[PW91] Al2Sc5N7 (I-4m2): conduction-band effective mass = 1.04 m0
[GGA-PBEsol] Pb4ZnSe5 (I4/mmm), using the Pb4SnSe5 cell parameters: conduction-band effective mass = 0.27 m0
[mBJ] Hg2B2O5 (P-1): conduction-band effective mass = 0.88 m0
[r2SCAN+D3(BJ)] InPS2Te2 (C2), -2% biaxial strain parallel to (001): conduction-band effective mass = 0.43 m0
[r²SCAN] In4GaP5 (Imm2), -1.2% uniaxial strain along [001]: conduction-band effective mass = 0.09 m0
[GGA-PBE] Cd3F2Br2Cl2 (Fmmm), -0.5% uniaxial deformation along [001]: conduction-band effective mass = 0.30 m0
[rSCAN] ZnSnO2 (P4mm) (remark: doubtful): conduction-band effective mass = 0.54 m0
[PW91] Cu2PbO2 (C2/c), under +3.38% shear between [001] and [010]: conduction-band effective mass = 0.42 m0
[r²SCAN] ZrPt3S4Se4 (P2/m) (remark: doubtful: the gap is so narrow that the bands may be inverted): conduction-band effective mass = 0.33 m0
[DFT-LDA] Ga2AlSbAs2 (Cm), +1% biaxial strain parallel to (001): conduction-band effective mass = 0.04 m0
[r²SCAN] ordered SrHf0.5Zr0.5O3 (I4/m): conduction-band effective mass = 0.67 m0
[rSCAN] zinc aluminate spinel (Fd-3m), -2.4% biaxial strain parallel to (001): conduction-band effective mass = 0.38 m0